Within r2SCAN ΔSCF on r2SCAN+rVV10 geometries, a surface O atom (bonded to Si, and to V of the adsorbate; 0.1 Å above the adsorbate-free surface's top heavy atom) beside the adsorbed product of the step O-H* + VOCl3 → O-VOCl2* + HCl on (101)-oriented α-cristobalite SiO<sub>2</sub> with a single-silanol surface concentration of 4.9 × 10¹⁴ cm⁻² (adsorption density 0.61 nm⁻²) (remark: its lab check passed, but had no case like this; the product may have lower forms) is found to have a core-level O 1s binding energy (from the vacuum level of the adsorbate-free surface, calibrated to one measured line) of 537.93 eV, a core-level O 1s binding-energy shift (relative to the substrate's own line) of -0.04 eV, an initial-state part of the O 1s shift (relative to the substrate's own line) of 0.95 eV and a final-state (screening) part of the O 1s shift (relative to the substrate's own line) of -0.99 eV.